Ni2Si3 [P63/mmc], dilute Sc solute by r²SCAN → heat of solution of scandium on the silicon sublattice -0.73 eV, ΔH_sol(Sc on Si site) at saturation 1.40 eV, volume change per Sc atom substituting for Si 8.5 Å3, binding energy E_bind of the Sc–vacancy pair (Sc on the Si sublattice) 0.35 eV